Relaxed structures from a DFT study of Mn on Ga's site at the Ga core of the perfect 60° dislocation in GaAs (F-43m)

They can include metastable forms and reference structures, such as a clean host or a free molecule. Learned potentials proposed many of the starting structures, and made any amorphous part.

The defect in the dipole's cell (As288Ga287Mn, charge -1, net moment 5 μB), relaxed in r2SCAN:
576
Lattice="18.9511 -19.7375 -0.8986 22.6495 19.7375 0.508 0 0 16.0337" pbc="T T T"
As 24.837 -0.429 -0.246
As 23.02 -3.708 0.003
Ga 18.341 -2.88 -0.005
Ga 25.326 -2.864 0.008
Ga 23.182 -6.17 0.138
As 16.103 -3.753 0.087
As 20.64 -16.859 0.218
Ga 23.021 -16.025 0.212
As 23.186 -13.559 0.24
As 25.604 -10.277 0.23
Ga 20.925 -9.453 0.225
As 20.874 -6.992 0.162
As 27.952 -6.929 0.201
Ga 16.268 -6.194 0.227
As 30.308 -3.465 0.177
Ga 16.101 -16.035 0.293
As 16.264 -13.58 0.342
Ga 25.551 -12.767 0.253
Ga 18.571 -12.742 0.276
As 18.62 -10.286 0.273
Ga 27.951 -9.443 0.267
Ga 30.292 -6.006 0.264
Ga 14.066 -9.481 0.396
As 14.012 -7.057 0.397
Ga 11.645 -3.015 0.424
As 11.14 -0.64 0.39
As 11.784 -10.291 0.524
Ga 32.803 -2.73 0.5
Ga 9.474 -6.367 0.63
As 7.162 -7.046 0.734
As 40.428 -0.441 0.661
As 9.471 -3.985 0.753
Ga 35.794 0.49 0.774
Ga 5.166 -2.856 0.884
As 33.254 -0.292 0.909
As 36.422 2.889 0.88
Ga 1.196 0.442 1.049
Ga 34.436 7.038 0.98
As 5.704 -0.439 1.08
Ga 8.131 0.331 1.074
Mn 30.727 0.646 1.134
As 8.821 2.744 1.142
As 29.914 3.012 1.14
Ga 32.109 3.947 1.054
As 32.13 6.344 1.08
As 11.316 6.001 1.249
Ga 27.563 7.085 1.247
Ga 29.814 10.284 1.173
Ga 11.36 3.45 1.264
As 25.321 6.179 1.348
Ga 13.654 6.921 1.323
As 13.658 9.441 1.272
As 27.52 9.505 1.265
Ga 16.004 10.267 1.346
Ga 25.33 13.589 1.348
Ga 25.477 3.727 1.399
As 18.411 6.149 1.404
Ga 20.719 6.978 1.4
As 20.672 9.441 1.377
Ga 22.977 10.278 1.354
As 23.027 12.736 1.386
As 16.065 12.753 1.352
Ga 18.424 13.553 1.398
As 25.499 16.042 1.428
As 14.451 -0.542 1.548
As 16.259 2.834 1.458
As 23.23 2.858 1.496
Ga 18.564 3.683 1.486
As 18.618 16.017 1.458
Ga 20.991 16.859 1.47
As 21.375 -0.44 1.738
As 28.477 -0.301 1.709
Ga 16.683 0.385 1.662
Ga 23.637 0.415 1.717
As 19.524 -3.716 2.021
Ga 21.801 -2.881 1.978
As 26.604 -3.659 2.052
Ga 14.935 -2.929 2.074
Ga 28.927 -2.718 2.088
Ga 19.531 -16.022 2.231
Ga 22.036 -12.733 2.245
As 22.091 -10.269 2.231
Ga 24.422 -9.452 2.224
As 17.421 -7.014 2.231
As 24.389 -6.978 2.157
Ga 19.7 -6.171 2.159
Ga 26.716 -6.131 2.181
As 17.196 -16.881 2.273
As 19.707 -13.563 2.27
As 29.119 -10.319 2.291
Ga 17.479 -9.461 2.282
As 31.477 -6.89 2.301
Ga 15.164 -12.736 2.362
As 15.195 -10.298 2.385
Ga 12.87 -6.262 2.419
Ga 33.855 -6.123 2.448
As 12.751 -3.848 2.407
Ga 10.637 -9.52 2.549
As 34.012 -3.641 2.484
As 10.614 -7.12 2.607
Ga 36.444 -2.868 2.566
As 36.984 -0.438 2.672
Ga 39.358 0.422 2.666
Ga 6.073 -6.206 2.763
Ga 8.459 -3.093 2.8
As 6.156 -3.774 2.863
Ga 35.402 3.772 2.916
As 33.115 3.046 3.043
As 35.522 6.202 2.967
As 9.047 -0.726 3.101
As 2.262 -0.413 3.053
Ga 4.643 0.437 3.083
As 5.201 2.864 3.113
Ga 7.651 3.621 3.141
Ga 30.986 7.115 3.099
Ga 28.811 3.86 3.151
As 7.759 6.113 3.163
As 28.721 6.283 3.209
Ga 10.139 6.891 3.232
As 30.963 9.519 3.154
Ga 32.191 0.744 3.29
As 12.671 2.705 3.307
As 24.116 9.452 3.349
Ga 12.489 10.32 3.255
Ga 26.395 10.309 3.286
As 26.424 12.745 3.337
Ga 13.149 0.234 3.431
As 26.63 2.895 3.399
Ga 14.994 3.634 3.419
As 14.882 6.12 3.351
As 21.89 6.157 3.408
Ga 17.212 6.964 3.394
Ga 24.172 7 3.355
As 17.182 9.441 3.36
Ga 19.511 10.262 3.381
As 19.57 12.729 3.402
Ga 21.899 13.563 3.4
Ga 24.427 16.89 3.447
As 19.778 2.857 3.513
Ga 22.057 3.698 3.482
As 22.092 16.023 3.467
Ga 27.151 0.471 3.627
As 17.909 -0.444 3.714
As 24.89 -0.42 3.732
Ga 20.173 0.409 3.702
As 23.024 -3.703 4.012
Ga 18.342 -2.878 4.003
Ga 25.33 -2.859 4.005
Ga 23.185 -6.166 4.144
As 16.105 -3.75 4.096
As 20.64 -16.859 4.227
Ga 23.021 -16.024 4.221
As 23.188 -13.557 4.249
As 25.609 -10.272 4.238
Ga 20.928 -9.449 4.233
As 20.878 -6.989 4.171
As 27.967 -6.913 4.207
Ga 16.271 -6.19 4.235
As 30.359 -3.419 4.161
Ga 16.12 -16.03 4.293
As 16.276 -13.578 4.347
Ga 25.554 -12.763 4.261
Ga 18.578 -12.738 4.282
As 18.624 -10.282 4.281
Ga 27.957 -9.431 4.275
Ga 30.309 -5.967 4.27
Ga 14.07 -9.473 4.404
As 14.015 -7.051 4.406
Ga 11.644 -3.015 4.432
As 11.138 -0.639 4.397
As 11.788 -10.275 4.533
Ga 32.923 -2.737 4.501
Ga 9.473 -6.368 4.638
As 7.161 -7.048 4.743
As 40.413 -0.432 4.68
Ga 36.021 0.436 4.718
As 9.47 -3.985 4.761
As 33.705 -0.369 4.799
Ga 5.166 -2.856 4.893
As 36.47 2.872 4.872
Ga 32.121 4.019 5.048
Ga 34.441 7.058 4.988
As 5.704 -0.439 5.09
Ga 8.131 0.331 5.083
Ga 1.187 0.443 5.063
As 32.127 6.4 5.093
As 8.821 2.744 5.15
As 29.885 3.169 5.182
Ga 27.577 7.06 5.236
Ga 29.814 10.28 5.181
Ga 11.36 3.451 5.273
As 11.316 6.002 5.257
Ga 13.655 6.923 5.332
As 13.659 9.443 5.28
As 27.526 9.486 5.267
Ga 30.45 0.829 5.449
Ga 25.474 3.728 5.391
As 18.411 6.15 5.412
As 25.325 6.178 5.352
Ga 20.719 6.979 5.408
As 20.672 9.442 5.385
Ga 16.004 10.272 5.355
Ga 22.977 10.278 5.361
As 23.027 12.737 5.395
As 16.061 12.76 5.363
Ga 18.42 13.559 5.409
Ga 25.33 13.591 5.357
As 25.498 16.043 5.437
As 16.26 2.834 5.466
As 23.231 2.856 5.498
Ga 18.566 3.683 5.492
As 18.613 16.025 5.471
Ga 20.987 16.866 5.481
As 14.45 -0.541 5.556
As 21.397 -0.436 5.738
As 28.352 -0.33 5.698
Ga 16.683 0.385 5.67
Ga 23.669 0.415 5.699
As 19.527 -3.713 6.029
Ga 21.804 -2.878 5.984
As 26.62 -3.646 6.052
Ga 14.935 -2.927 6.083
Ga 28.962 -2.733 6.075
Ga 19.534 -16.021 6.242
As 22.095 -10.265 6.239
Ga 24.426 -9.447 6.231
As 17.424 -7.011 6.239
As 24.396 -6.972 6.164
Ga 19.702 -6.167 6.167
Ga 26.724 -6.123 6.183
As 17.201 -16.88 6.283
As 19.709 -13.562 6.279
Ga 22.039 -12.731 6.254
As 29.12 -10.317 6.298
Ga 17.483 -9.458 6.29
As 31.478 -6.886 6.307
Ga 15.174 -12.731 6.365
As 15.199 -10.294 6.391
Ga 12.871 -6.259 6.428
As 12.751 -3.846 6.416
Ga 33.856 -6.126 6.469
As 34.02 -3.649 6.528
Ga 10.638 -9.515 6.56
As 10.614 -7.117 6.616
Ga 36.45 -2.863 6.591
As 37.008 -0.439 6.737
Ga 39.369 0.42 6.717
Ga 32.544 0.674 6.717
Ga 6.072 -6.207 6.772
Ga 8.459 -3.094 6.808
As 6.155 -3.775 6.872
Ga 35.434 3.779 6.889
As 33.153 3.052 6.99
As 35.536 6.206 6.963
As 9.047 -0.727 7.109
As 2.26 -0.411 7.065
Ga 4.642 0.438 7.092
As 5.201 2.865 7.122
Ga 7.651 3.621 7.149
Ga 30.986 7.128 7.12
Ga 28.76 3.91 7.192
As 7.759 6.113 7.171
As 28.711 6.32 7.244
Ga 10.14 6.892 7.24
As 30.962 9.529 7.171
As 12.671 2.705 7.315
Ga 12.489 10.323 7.262
Ga 26.398 10.3 7.288
As 26.425 12.739 7.342
Ga 13.147 0.234 7.438
As 26.602 2.915 7.42
Ga 14.994 3.635 7.427
As 14.882 6.121 7.359
As 21.892 6.156 7.415
Ga 17.212 6.964 7.402
Ga 24.174 6.998 7.362
As 17.182 9.442 7.369
As 24.117 9.451 7.357
Ga 19.511 10.263 7.39
As 19.569 12.731 7.411
Ga 21.898 13.565 7.409
As 19.779 2.856 7.52
Ga 22.058 3.697 7.487
As 22.09 16.025 7.477
Ga 24.425 16.892 7.457
Ga 27.114 0.505 7.648
As 17.915 -0.444 7.718
Ga 20.181 0.409 7.702
As 24.875 -0.422 7.751
As 23.028 -3.702 8.018
Ga 18.342 -2.878 8.011
Ga 25.337 -2.86 8.009
As 16.105 -3.751 8.104
As 20.643 -16.858 8.239
Ga 23.022 -16.024 8.232
As 25.608 -10.272 8.246
Ga 20.929 -9.449 8.241
As 20.879 -6.988 8.178
As 27.962 -6.918 8.214
Ga 16.269 -6.192 8.243
Ga 23.187 -6.165 8.151
As 30.339 -3.432 8.175
Ga 16.113 -16.036 8.297
As 23.189 -13.557 8.258
Ga 25.553 -12.763 8.27
Ga 18.576 -12.74 8.29
As 18.624 -10.283 8.289
Ga 27.955 -9.435 8.282
Ga 30.303 -5.982 8.277
As 16.273 -13.581 8.354
Ga 14.068 -9.478 8.41
As 14.013 -7.055 8.413
Ga 11.644 -3.013 8.441
As 11.137 -0.638 8.41
As 11.785 -10.288 8.538
Ga 32.867 -2.728 8.512
Ga 9.473 -6.367 8.648
As 40.432 -0.438 8.712
Ga 35.878 0.445 8.715
As 7.16 -7.044 8.754
As 9.471 -3.984 8.771
As 33.457 -0.301 8.752
Ga 5.165 -2.856 8.902
As 36.452 2.866 8.869
Ga 32.143 3.956 9.025
Ga 34.441 7.042 8.987
As 5.702 -0.438 9.1
Ga 8.131 0.331 9.092
Ga 1.197 0.443 9.084
As 32.132 6.35 9.088
As 8.82 2.744 9.159
As 29.898 3.131 9.177
Ga 29.812 10.286 9.196
Ga 11.36 3.45 9.281
As 11.316 6.002 9.265
Ga 13.654 6.922 9.34
Ga 27.564 7.08 9.263
As 13.659 9.443 9.287
As 27.521 9.501 9.285
Ga 25.457 3.734 9.422
As 18.412 6.15 9.42
As 25.319 6.183 9.368
Ga 20.72 6.978 9.416
As 20.672 9.442 9.394
Ga 16.005 10.267 9.367
Ga 22.978 10.278 9.37
As 23.026 12.737 9.403
As 16.065 12.754 9.377
Ga 18.423 13.556 9.422
Ga 25.329 13.59 9.363
As 25.496 16.044 9.446
As 16.261 2.833 9.473
As 23.22 2.857 9.513
Ga 18.567 3.683 9.501
As 18.617 16.02 9.491
Ga 20.991 16.862 9.496
As 14.452 -0.542 9.563
As 21.385 -0.44 9.748
As 28.28 -0.362 9.746
Ga 16.686 0.384 9.674
Ga 23.65 0.417 9.714
As 19.527 -3.714 10.037
Ga 21.805 -2.88 9.992
As 26.61 -3.656 10.064
Ga 14.935 -2.929 10.09
Ga 28.956 -2.768 10.107
Ga 30.255 0.917 10.061
Ga 19.527 -16.023 10.25
As 22.093 -10.267 10.247
Ga 24.424 -9.451 10.239
As 17.423 -7.012 10.247
As 24.392 -6.976 10.173
Ga 19.702 -6.169 10.174
Ga 26.72 -6.134 10.193
As 17.19 -16.884 10.289
As 19.706 -13.564 10.287
Ga 22.036 -12.733 10.262
As 29.119 -10.319 10.307
Ga 17.482 -9.458 10.298
As 31.475 -6.889 10.315
Ga 15.176 -12.73 10.373
As 15.198 -10.294 10.4
Ga 12.87 -6.262 10.435
As 12.751 -3.848 10.423
Ga 33.851 -6.12 10.473
As 34.003 -3.634 10.526
Ga 10.638 -9.521 10.565
As 10.614 -7.121 10.623
Ga 36.435 -2.861 10.598
As 36.93 -0.426 10.723
Ga 39.323 0.421 10.711
Ga 6.073 -6.205 10.782
Ga 8.46 -3.094 10.817
Ga 32.536 0.732 10.811
As 6.157 -3.774 10.881
Ga 35.455 3.786 10.894
As 33.167 3.081 11.013
As 35.535 6.211 10.972
As 9.05 -0.727 11.118
As 2.26 -0.413 11.085
Ga 4.643 0.437 11.107
As 5.2 2.865 11.133
Ga 30.998 7.107 11.117
Ga 7.651 3.621 11.159
Ga 28.771 3.904 11.202
As 7.758 6.113 11.18
Ga 10.139 6.89 11.249
As 30.966 9.512 11.173
As 12.672 2.704 11.323
As 28.716 6.314 11.252
Ga 12.489 10.319 11.27
Ga 26.392 10.312 11.301
Ga 13.151 0.233 11.447
As 26.606 2.911 11.436
Ga 14.995 3.634 11.435
As 14.883 6.12 11.367
As 21.888 6.155 11.425
Ga 17.212 6.963 11.412
Ga 24.169 6.999 11.377
As 17.182 9.441 11.38
As 24.115 9.451 11.367
Ga 19.511 10.262 11.4
As 19.57 12.73 11.424
As 26.423 12.747 11.351
Ga 21.899 13.564 11.42
As 19.777 2.855 11.531
Ga 22.055 3.697 11.506
As 22.089 16.024 11.492
Ga 24.425 16.89 11.468
As 17.91 -0.446 11.727
Ga 20.175 0.408 11.715
Ga 27.059 0.492 11.708
As 24.834 -0.434 11.774
As 23.021 -3.708 12.028
Ga 18.342 -2.88 12.019
Ga 25.329 -2.869 12.025
As 16.104 -3.752 12.112
As 20.63 -16.86 12.249
Ga 23.016 -16.026 12.24
Ga 20.926 -9.452 12.25
As 20.876 -6.991 12.187
As 27.956 -6.924 12.225
Ga 23.183 -6.17 12.161
As 30.327 -3.449 12.197
Ga 16.113 -16.037 12.307
As 23.184 -13.559 12.266
Ga 25.551 -12.766 12.278
Ga 18.574 -12.741 12.299
As 18.622 -10.285 12.297
As 25.605 -10.276 12.255
Ga 27.952 -9.441 12.292
Ga 16.269 -6.193 12.251
Ga 30.298 -5.999 12.289
As 16.27 -13.581 12.363
Ga 14.068 -9.479 12.419
As 14.013 -7.056 12.421
Ga 11.644 -3.016 12.449
As 11.14 -0.64 12.416
As 11.784 -10.287 12.547
Ga 32.847 -2.76 12.526
Ga 9.474 -6.369 12.655
As 40.38 -0.43 12.719
Ga 35.87 0.448 12.747
As 7.162 -7.051 12.76
As 9.471 -3.986 12.779
As 33.444 -0.329 12.785
Ga 5.169 -2.856 12.91
As 36.451 2.867 12.882
Ga 34.44 7.044 12.998
As 5.712 -0.44 13.107
Ga 8.138 0.332 13.1
Ga 1.169 0.443 13.091
Ga 32.141 3.963 13.052
As 32.13 6.355 13.104
As 8.823 2.745 13.167
As 29.9 3.135 13.204
Ga 29.816 10.277 13.2
Ga 11.361 3.45 13.289
As 11.317 6.001 13.273
Ga 13.655 6.921 13.347
Ga 27.561 7.083 13.268
As 13.659 9.441 13.295
As 27.52 9.502 13.288
As 18.411 6.147 13.429
As 25.32 6.178 13.377
Ga 20.718 6.976 13.426
As 20.672 9.439 13.402
Ga 16.003 10.272 13.374
Ga 22.977 10.277 13.379
As 23.028 12.735 13.411
As 16.059 12.763 13.384
Ga 18.418 13.562 13.431
Ga 25.33 13.59 13.373
As 16.259 2.833 13.482
As 23.228 2.859 13.525
Ga 18.564 3.681 13.511
Ga 25.474 3.727 13.453
As 18.602 16.031 13.502
As 25.502 16.042 13.453
Ga 20.977 16.866 13.505
As 14.451 -0.543 13.572
Ga 16.683 0.384 13.684
Ga 23.637 0.418 13.743
As 21.376 -0.44 13.762
As 28.27 -0.362 13.772
As 19.524 -3.716 14.046
Ga 21.801 -2.881 14.004
As 26.604 -3.656 14.078
Ga 14.935 -2.93 14.099
Ga 28.95 -2.77 14.129
Ga 24.422 -9.453 14.249
As 24.389 -6.978 14.182
Ga 19.7 -6.17 14.184
Ga 26.716 -6.135 14.205
Ga 30.217 0.943 14.165
As 17.175 -16.884 14.307
Ga 19.519 -16.025 14.262
As 19.701 -13.565 14.297
Ga 22.033 -12.735 14.272
As 22.09 -10.269 14.256
As 29.118 -10.322 14.316
Ga 17.481 -9.459 14.307
As 17.422 -7.013 14.256
As 31.473 -6.897 14.326
Ga 15.175 -12.729 14.382
As 15.197 -10.294 14.409
Ga 12.871 -6.262 14.444
As 12.751 -3.849 14.431
Ga 33.845 -6.12 14.486
As 33.984 -3.631 14.549
Ga 10.639 -9.52 14.576
As 10.615 -7.121 14.632
Ga 36.415 -2.857 14.613
Ga 39.29 0.424 14.739
Ga 6.074 -6.207 14.787
Ga 8.46 -3.094 14.825
As 36.867 -0.416 14.778
Ga 32.566 0.736 14.843
As 6.157 -3.775 14.888
Ga 35.456 3.792 14.905
As 33.168 3.088 15.037
As 35.534 6.215 14.983
As 9.049 -0.726 15.127
As 2.267 -0.415 15.075
Ga 4.647 0.437 15.105
As 5.201 2.864 15.138
Ga 30.995 7.111 15.135
Ga 7.652 3.62 15.165
As 7.758 6.112 15.188
As 30.968 9.516 15.183
As 12.671 2.704 15.332
Ga 28.8 3.932 15.254
As 28.71 6.334 15.257
Ga 10.139 6.888 15.257
Ga 12.489 10.314 15.278
Ga 26.394 10.309 15.31
As 26.639 2.891 15.447
Ga 14.994 3.634 15.444
As 14.882 6.12 15.376
As 21.889 6.155 15.434
Ga 17.211 6.962 15.419
Ga 24.17 7.001 15.386
As 17.182 9.439 15.385
As 24.115 9.452 15.375
Ga 19.512 10.26 15.405
As 19.572 12.726 15.425
As 26.424 12.745 15.36
Ga 21.901 13.561 15.424
Ga 13.15 0.234 15.456
As 19.775 2.856 15.54
Ga 22.054 3.697 15.515
As 22.094 16.02 15.49
Ga 24.428 16.889 15.472
As 17.906 -0.446 15.737
Ga 20.169 0.408 15.727
Ga 27.086 0.449 15.787
